Calculated properties

formula; space group; case; method; remark; result
Ti3In; P4/mmm, tetragonal; -; r²SCAN; -; "density 5.914 g/cm³; mean distance to the nearest neighbour 2.835 Å; lattice constant a 3.270 Å; lattice constant c 6.786 Å; mean distance from the Ti site to its first shell of neighbours 2.953 Å"
MgYCo4; F-43m, cubic; -; PBEsol+SOC; -; magnetic moment 0.8 μB/atom
scrutinyite (PbO2); -; -; r²SCAN; -; lowest optical phonon at the zone centre (negative if imaginary) 82.52 cm⁻¹
HfSi5C6; R3, rhombohedral; biaxially strained by -3% in the (0001) plane; rMS-RPBEl; -; theoretical smallest direct gap 2.281 eV
Mg3Pt2Au; P4/mmm, tetragonal; biaxially strained by +1.5% in the (110) plane; GGA-PBEsol; -; "density of states within about 0.2 eV of the Fermi level 0.247 states/eV per atom; energy relative to the unstrained cell 3.904 meV/atom; mean in-plane stress, positive in tension 2.494 GPa"
Ge5Si; P3m1, trigonal; ε_[0001] = +0.8%, uniaxial; r2SCAN0; doubtful: the run may have ended in a false, metastable or unconverged electronic or spin state; theoretical smallest direct gap 1.943 eV
Ba2SrInC; P4/mmm, tetragonal; -; MS2; -; density of states within about 0.2 eV of the Fermi level 1.628 states/eV per atom
CuPtF6; R-3, rhombohedral; ε_[0001] = +1%, uniaxial; GGA-PBEsol; without LO-TO splitting; highest zone-center phonon 556 cm-1